Computed values

interstitial H near the interface of nitrided SiO2 on 4H-SiC(11-20) (6.8 Å into the 4H-SiC from interface 2, bonded to 1 C at charge +1, bonded to 4 Si at charge -1, Fermi level at the VBM of 4H-SiC, against H2 molecules) was studied in HSE06 (remark: one site in one model; not checked against measurements), where its defect formation energy in charge state +1 equals 0.62 eV, its defect formation energy in charge state 0 equals 3.00 eV and its defect formation energy in charge state -1 equals 4.23 eV. Within optB88-vdW//rev-vdW-DF2, NH2 on Si-terminated NbSi2(10-12) (remark: the same calculation in rev-vdW-DF2 missed its lab check) is found to have a formation energy with NH3(g) and H2(g) as reference states of -1.29 eV. Within r2SCAN, the O2 interstitial in amorphous InGaZnO4 with a low mass density of 5.24 g cm⁻³ (adjacent to a void, where the charge 0 state is a triplet O2 molecule with no metal bound to either O, Fermi energy at the conduction band edge, relative to gaseous O2) (remark: a learned potential made the glass; not checked against measurements, and a related check on crystals missed; without dispersion; one site in one model; includes a lasting rearrangement of the glass) is found to have a formation energy in charge state -1 of -0.37 eV. CHNH adsorbed on the TiSi2 (131) facet terminated by silicon and titanium (C54 structure, a axis shortest, c axis longest) was studied in RPBE//rev-vdW-DF2 (remark: the same calculation in rev-vdW-DF2 missed its lab check), where its formation energy relative to CH4(g), NH3(g) and H2(g) equals 1.34 eV. OH adsorbed on Si-terminated hexagonal MoSi2(10-11) was studied in rev-vdW-DF2 (remark: this method missed its lab check), where its formation energy with H2O(g) and H2(g) as reference states equals -1.15 eV. Ti(CH3NCH2)(N(CH3)2)Cl2 adsorbed on Al-terminated γ-TiAl(110) was studied in r2SCAN+rVV10//rev-vdW-DF2 (remark: the same calculation in rev-vdW-DF2 missed its lab check; the slab's lower magnetic state isn't used), where its E_f [Ti(s)/CH4(g)/NH3(g)/HCl(g)/H2(g) references] equals -1.58 eV. chlorine interstitial defect in amorphous In-Ga-Zn oxide of metal composition In:Ga:Zn = 4:1:1 (site that at charge -1 holds Cl as chloride bridging three In cations at 2.59, 2.72 and 2.72 Å, Fermi energy at the conduction band bottom, half of one Cl2 molecule as reference) was studied in HISS (remark: a learned potential made the glass; not checked against measurements; one site in one model), where its formation energy in charge state -1 equals -0.99 eV. Within optB88-vdW//rev-vdW-DF2, CH2CHO on W(110) (remark: the same calculation in rev-vdW-DF2 missed its lab check) is found to have a formation energy relative to CH4(g), H2O(g) and H2(g) of 0.59 eV. Within r2SCAN, N_O in amorphous Ga-Zn oxide (Ga:Zn = 1:5) (EF at CBM, vs. ½N2 and ½O2, original O-site coordination: 1 Ga (1.81 Å) + 2 Zn (1.86, 1.92 Å)) (remark: a learned potential made the glass; not checked against measurements, and a related check on crystals missed; one site in one model; includes a lasting rearrangement of the glass) is found to have a formation energy in charge state +1 of 4.66 eV. Within optB88-vdW//rev-vdW-DF2, Ta(NH3)Br3(ads) on nitrogen-terminated ε-TaN(10-11) (remark: the same calculation in rev-vdW-DF2 missed its lab check; some starts fell apart, so it may be short-lived) is found to have a reaction energy to form it from solid tantalum and gaseous HBr, NH3 and H2 of -7.40 eV. Within DD-PBE0, interstitial N2 in a-InGaZnO with In:Ga:Zn = 10:1:1 (void-adjacent site average, EF = E_CBM, vs. N2(g)) (remark: a learned potential made the glass; not checked against measurements; without dispersion) is found to have a formation energy in charge state 0 of 1.49 eV. Within optB88-vdW//rev-vdW-DF2, CH3CH(CH3)NCCHNC(CH)CH3 adsorbed on CoAl(110) exposing both Al and Co atoms (remark: the same calculation in rev-vdW-DF2 missed its lab check; the program warned about an electronic state) is found to have a formation energy relative to CH4(g), NH3(g) and H2(g) of 6.39 eV. the SiH3SiH2SiH2 adsorbate on the Ni/Si-terminated NiSi(111) slab with a pre-existing Si adlayer of 2.6 atoms nm⁻² (slab area 1.16 × 10⁻¹⁴ cm² per cell) was studied in rev-vdW-DF2 (remark: this method missed its lab check on clean surfaces), where its formation energy with SiH4(g) and H2(g) as reference states equals -0.81 eV and its coverage-induced change in adsorption energy from the clean surface (positive if weaker) equals 0.25 eV. Within HISS, O_i in a-Ga-Zn-O (Ga:Zn = 1:2) (site whose q = 0 relaxed structure is a peroxide, cation distances 1.95 Å (Ga), 2.07 Å (Zn) and 2.25 Å (Zn) for one O, 2.07 and 2.09 Å (both Zn) for the other, n-type limit with EF at the CBM, ½O2 reservoir) (remark: a learned potential made the glass; not checked against measurements, and a related check on crystals missed; a single hole may be bound too weakly; one site in one model) is found to have a formation energy in charge state -1 of -1.00 eV. Within DD-PBE0, N_O in amorphous In-Ga oxide (In:Ga = 1:2) (O site originally coordinated by two Ga (1.89, 2.10 Å) and two In (2.21, 2.24 Å), Fermi level at the CBM, relative to ½N2 and ½O2) (remark: a learned potential made the glass; not checked against measurements, and a related check on crystals missed; a single hole may be bound too weakly; one site in one model) is found to have a formation energy in charge state 0 of 4.57 eV. Within r2SCAN+rVV10//rev-vdW-DF2, Hf(N(CH3)2)(NH)(ads) on HfN(100) terminated by a mixed Hf/N layer (remark: the same calculation in rev-vdW-DF2 missed its lab check; the program warned about an electronic state) is found to have a reaction energy to form it from solid hafnium and gaseous CH4, NH3 and H2 of -0.60 eV. Within r2SCAN+rVV10//rev-vdW-DF2, AlH3Cl on Rh(111) (remark: the same calculation in rev-vdW-DF2 missed its lab check; the slab's lower magnetic state isn't used) is found to have an E_form (ref. Al(s), HCl(g), H2(g)) of -4.85 eV. CH2NH2 adsorbed on RhAl(110) exposing both Al and Rh atoms was studied in optB88-vdW//rev-vdW-DF2 (remark: the same calculation in rev-vdW-DF2 missed its lab check), where its formation energy relative to CH4(g), NH3(g) and H2(g) equals 0.62 eV. Within DD-PBE0, N_O in amorphous In-Zn oxide (In:Zn = 1:3) (O site with initial bond lengths O–Zn 1.98, 2.03, 2.04 Å and O–In 2.06 Å, Fermi level at the CBM, chemical potentials from ½N2 and ½O2) (remark: a learned potential made the glass; not checked against measurements, and a related check on crystals missed; one site in one model) is found to have a formation energy in charge state +1 of 5.59 eV and a formation energy in charge state -1 of 3.92 eV. Within r2SCAN+rVV10//rev-vdW-DF2, PH2 on Si-terminated Mo3Si(110) (remark: the same calculation in rev-vdW-DF2 missed its lab check) is found to have a formation energy with PH3(g) and H2(g) as reference states of -1.08 eV. interstitial H atom in the vicinity of the a-HfO2/a-InGaZn4O7 interface (amorphous InGaZn4O7 layer, 3.4 Å away from interface 1, bonded to 1 oxygen when the charge is +1 and to 2 zinc when it is -1, Fermi level at the top of the valence band of amorphous InGaZn4O7, with respect to H2 molecules) was studied in r2SCAN (remark: one site in one model; not checked against measurements), where its defect formation energy in charge state +1 equals -2.01 eV and its defect formation energy in charge state -1 equals 2.86 eV. Within rev-vdW-DF2, AlH(N(CH3)3) adsorbed on Al-terminated θ-CuAl2(001) (remark: this method missed its lab check) is found to have a reaction energy to form it from solid aluminum and gaseous CH4, NH3 and H2 of 1.64 eV. Within rev-vdW-DF2, CH3C(C)CH3 on Ru(10-15) (remark: this method missed its lab check) is found to have a formation energy with CH4(g) and H2(g) as reference states of 2.15 eV. Within optB88-vdW//rev-vdW-DF2, Mo((CH3)3CN)(N(CH3)2) adsorbed on Mo(110) (remark: the same calculation in rev-vdW-DF2 missed its lab check) is found to have a reaction energy to form it from solid molybdenum and gaseous CH4, NH3 and H2 of 2.34 eV.